Computed values

## Cr2B3 [Cmcm]
HSE06 results
ΔEf: -0.02 eV atom⁻¹

## Rb2SnH5F [I4mm]
SevenNet-0 (machine-learned potential) results
ΔEf: -0.54 eV atom⁻¹

## TiAuZn2 [P4/mmm]
SCAN+rVV10 results
ΔEf: -0.35 eV atom⁻¹

## Nb3Cu5 [No. 123]
SevenNet-l3i5 (machine-learned potential) results
remark: doubtful: it relaxed to a cell whose proportions differ from the given one's by over 8%
ΔEf: 0.13 eV atom⁻¹

## CaBiO3 [No. 148]
PBEsol results
ΔEf: -1.92 eV atom⁻¹

## Ag2P2O7 [No. 12]
HSE06 results
remark: doubtful: it includes the strain energy of another functional's geometry
ΔEf: -1.46 eV atom⁻¹

## Ag7Al [No. 69]
rev-vdW-DF2 results
remark: doubtful: it includes the strain energy of another functional's geometry
ΔEf: -0.03 eV atom⁻¹

## FeGaAl [No. 47]
LDA results
ΔEf: -0.33 eV atom⁻¹